{"compound": "cubic rocksalt (B1) GaN with 25% dysprosium substitution on the cation sublattice", "system": "relaxed lattice parameters and positions (zero stress), one Ga36Dy12N48 SQS, no configurational averaging", "method": "PBEsol", "remark": "not checked against measurements", "lattice parameter a [Å]": 4.481}
{"compound": "YCu2Si2", "space_group": "I4/mmm, no. 139", "method": "RPBE", "lattice parameter a [Å]": 4.0136, "unit cell dimension c [Å]": 10.0779}
{"compound": "La,Si-codoped polar orthorhombic (Pca2_1) Hf0.5Zr0.5O2 with La on 12.5% and Si on 6.25% of the cation sites and compensating vacancies on 3.12% of the O sites", "system": "relaxed lattice parameters and positions (zero stress), one Hf13Zr13La4Si2O62 SQS, no configurational averaging", "method": "r2SCAN", "remark": "not checked against measurements", "lattice parameter a [Å]": 5.365, "lattice constant b [Å]": 5.127, "c-axis length [Å]": 5.143}
{"compound": "wurtzite-type Al0.67Sc0.33N doped with beryllium on 2.08% of the cation sites and oxygen on 2.08% of the anion sites", "system": "relaxed lattice parameters and positions (zero stress), one Al31Sc16BeN47O SQS, no configurational averaging", "method": "r2SCAN", "remark": "not checked against measurements", "lattice parameter a [Å]": 3.263, "c-axis length [Å]": 5.002}
{"compound": "wurtzite AlN with Mg on 8.33% of the cation sites and Ti on 8.33% of the cation sites", "system": "(0001) film at -1% biaxial strain, one quasi-random Al40Mg4Ti4N48 cell", "method": "r2SCAN+rVV10", "remark": "not checked against measurements", "lattice parameter a [Å]": 3.116, "c-axis length [Å]": 5.015}
{"compound": "planar-constrained hexagonal h-GaN with 16.7% of the cations replaced by Gd", "system": "-1% biaxial strain relative to the wurtzite phase's (0001) plane, one Ga40Gd8N48 SQS cell", "method": "r2SCAN", "remark": "not checked against measurements", "lattice parameter a [Å]": 3.265, "c-axis length [Å]": 5.581}
{"compound": "zb-AlN:In with In on 16.7% of cation sites", "system": "relaxed lattice parameters and positions (zero stress), one Al40In8N48 SQS, no configurational averaging", "method": "PBEsol", "remark": "not checked against measurements", "lattice parameter a [Å]": 4.473}
{"compound": "zb-Al0.83Sc0.17N:La with La on 12.5% of cation sites", "system": "relaxed lattice parameters and positions (zero stress), one Al34Sc8La6N48 SQS, no configurational averaging", "method": "r2SCAN", "remark": "not checked against measurements", "lattice parameter a [Å]": 4.598}
{"compound": "coherent rutile TiO2/ZrO2 multilayer with periodic (110) stacking", "system": "1 and 1 cation planes in turn, stress-free, space group Pc, the ideal rutile cell's axes a ≤ b", "method": "LDA", "remark": "not checked against measurements", "lattice parameter a [Å]": 4.711, "lattice parameter b [Å]": 4.711, "cell length c [Å]": 3.102, "Vf.u. [Å³]": 34.41, "largest departure of a unit-cell angle from 90° [degrees]": 1.3}
{"compound": "planar-constrained hexagonal h-AlN with 8.33% of the cations replaced by Yb", "system": "relaxed lattice parameters and positions (zero stress), one Al44Yb4N48 SQS, no configurational averaging", "method": "PBEsol", "remark": "not checked against measurements", "lattice parameter a [Å]": 3.354, "c-axis length [Å]": 4.221}
{"compound": "Ca-Hf co-doped wurtzite AlN with 16.7% Ca and 16.7% Hf on the cation sites", "system": "(0001) film, in-plane biaxial strain +2%, a single quasi-random Al32Ca8Hf8N48 configuration", "method": "PBEsol", "remark": "not checked against measurements", "lattice parameter a [Å]": 3.369, "c-axis length [Å]": 5.015}
{"compound": "layered hexagonal (held flat) Al0.75Sc0.25N with B on 8.33% of the cation sites", "system": "clamped to the wurtzite phase's (0001) plane at +3% biaxial strain, one quasi-random Al32Sc12B4N48 cell", "method": "LDA", "remark": "not checked against measurements", "lattice parameter a [Å]": 3.282, "c-axis length [Å]": 4.336}
{"compound": "La-doped wurtzite AlN with La on 8.33% of cation sites", "system": "relaxed lattice parameters and positions (zero stress), one Al44La4N48 SQS, no configurational averaging", "method": "r2SCAN+rVV10", "remark": "not checked against measurements", "lattice parameter a [Å]": 3.179, "c-axis length [Å]": 5.075}
{"compound": "perovskite SrTiO3", "system": "(110) film at -2% biaxial strain, space group Imm2, pseudocubic axes a ≤ b", "method": "PBEsol", "remark": "not checked against measurements", "lattice parameter a [Å]": 3.881, "lattice parameter b [Å]": 3.882, "cell length c [Å]": 3.815, "Vf.u. [Å³]": 57.45, "avg. ∠M–X–M (X = anion linking MX₆ octahedra) [degrees]": 168.8, "largest departure of a unit-cell angle from 90° [degrees]": 2.0}
{"compound": "wurtzite ZnO with Mg on 41.7% of the cation sites", "system": "stress-free, one quasi-random Zn28Mg20O48 cell", "method": "PBEsol", "remark": "not checked against measurements", "lattice parameter a [Å]": 3.250, "c-axis length [Å]": 5.167}
{"compound": "layered hexagonal (held flat) Al0.67Sc0.33N with B on 8.33% of the cation sites", "system": "clamped to the wurtzite phase's (0001) plane at -1% biaxial strain, one quasi-random Al28Sc16B4N48 cell", "method": "PBEsol", "remark": "not checked against measurements", "lattice parameter a [Å]": 3.219, "c-axis length [Å]": 4.620}